formula; symmetry; method; result
RbPtPb2; Cmcm; r2SCAN; "distance between the nearest platinum and lead atoms 2.85 Å; distance between the nearest rubidium and platinum atoms 3.59 Å"
Sc2AgIn; P4/mmm; r2SCAN; "distance between the nearest scandium and silver atoms 3.02 Å; distance between the nearest scandium and indium atoms 3.02 Å"
La2MgRh4Sb3; P-4m2; r2SCAN; "distance between the nearest rhodium and antimony atoms 2.57 Å; distance between the nearest magnesium and rhodium atoms 2.64 Å; distance between the nearest lanthanum and rhodium atoms 3.36 Å"
Fe2CuAl3; P4/mmm; r2SCAN; "distance between the nearest iron and aluminum atoms 2.46 Å; distance between the nearest copper and aluminum atoms 2.58 Å"
Na2Li2PdO4; C2/m; r2SCAN; "distance between the nearest lithium and oxygen atoms 1.86 Å; distance between the nearest palladium and oxygen atoms 2.05 Å; distance between the nearest sodium and oxygen atoms 2.39 Å"
Na2NbOF5; Cm; r2SCAN; "distance between the nearest niobium and oxygen atoms 1.74 Å; distance between the nearest niobium and fluorine atoms 1.96 Å; distance between the nearest sodium and fluorine atoms 2.24 Å"
Tl2SrMnF6; Pmmn; r²SCAN+U; "distance between the nearest manganese and fluorine atoms 2.09 Å; distance between the nearest strontium and fluorine atoms 2.37 Å; distance between the nearest thallium and fluorine atoms 2.70 Å"
Sc2PdAl6; P-3m1; r2SCAN; "distance between the nearest palladium and aluminum atoms 2.50 Å; distance between the nearest scandium and aluminum atoms 3.01 Å"
Sr3MgRh2O9; P-3m1; r2SCAN; "distance between the nearest rhodium and oxygen atoms 1.90 Å; distance between the nearest magnesium and oxygen atoms 2.02 Å; distance between the nearest strontium and oxygen atoms 2.76 Å"
Mg6CuGa; I4/mmm; r2SCAN; "distance between the nearest magnesium and copper atoms 2.79 Å; distance between the nearest magnesium and gallium atoms 2.79 Å; dNN(Mg–Mg) 3.15 Å"
Cs2NaGdAt6; Fm-3m; r²SCAN+rVV10; "distance between the nearest gadolinium and astatine atoms 3.10 Å; distance between the nearest sodium and astatine atoms 3.13 Å; distance between the nearest cesium and astatine atoms 4.41 Å"
TiNbSbO6; P-1; r2SCAN; "distance between the nearest titanium and oxygen atoms 1.78 Å; distance between the nearest niobium and oxygen atoms 1.81 Å; distance between the nearest antimony and oxygen atoms 2.00 Å"
TiNi2Si2; I4/mmm; r2SCAN; "distance between the nearest nickel and silicon atoms 2.24 Å; distance between the nearest titanium and silicon atoms 2.78 Å"
RbTi2Cl6; C2/m; r²SCAN+U+rVV10; "distance between the nearest titanium and chlorine atoms 2.46 Å; distance between the nearest rubidium and chlorine atoms 3.22 Å"
Rb2CaEuBi2; P-4m2; r²SCAN+rVV10; "distance between the nearest calcium and bismuth atoms 3.27 Å; distance between the nearest europium and bismuth atoms 3.27 Å; distance between the nearest rubidium and bismuth atoms 3.72 Å"
Sc4Ir5Ga; P4/mmm; r2SCAN; "distance between the nearest iridium and gallium atoms 2.67 Å; distance between the nearest scandium and iridium atoms 2.77 Å"
Mo2FeB2; Immm; r2SCAN; "dNN(B–B) 1.82 Å; distance between the nearest iron and boron atoms 2.11 Å; distance between the nearest molybdenum and boron atoms 2.32 Å"
Sr8Rh2Pd; P-1; r2SCAN; "dNN(Rh–Rh) 2.64 Å; distance between the nearest strontium and rhodium atoms 2.92 Å; distance between the nearest strontium and palladium atoms 3.01 Å"
Ta2CoRhSn2; Pm; r2SCAN; "distance between the nearest tantalum and cobalt atoms 2.52 Å; distance between the nearest cobalt and tin atoms 2.56 Å; distance between the nearest tantalum and rhodium atoms 2.62 Å"
KCoTc2O8; P-3; r²SCAN+U; "distance between the nearest technetium and oxygen atoms 1.72 Å; distance between the nearest cobalt and oxygen atoms 2.04 Å; distance between the nearest potassium and oxygen atoms 2.97 Å"
Mg3Ru5P4; Pm; r2SCAN; "distance between the nearest ruthenium and phosphorus atoms 2.29 Å; distance between the nearest magnesium and phosphorus atoms 2.59 Å"
Rb2TaSBr5; I4mm; r²SCAN+rVV10; "distance between the nearest tantalum and sulfur atoms 2.19 Å; distance between the nearest tantalum and bromine atoms 2.56 Å; distance between the nearest rubidium and bromine atoms 3.64 Å"
D0a TaNi3; -; r2SCAN; "dNN(Ni–Ni) 2.49 Å; distance between the nearest tantalum and nickel atoms 2.53 Å"
LaNiRhGe2; I-4m2; r2SCAN; "distance between the nearest nickel and germanium atoms 2.44 Å; distance between the nearest rhodium and germanium atoms 2.44 Å; distance between the nearest lanthanum and germanium atoms 3.25 Å"